| compound | symmetry | system | method | lowest q = 0 optical phonon frequency ν_opt (minus sign if imaginary) [cm⁻¹] |
|---|---|---|---|---|
| orthorhombic RbNbSe3 | Cmc21 | -1% (001) biaxial strain | SevenNet-l3i5 (machine-learned potential) | 14.67 |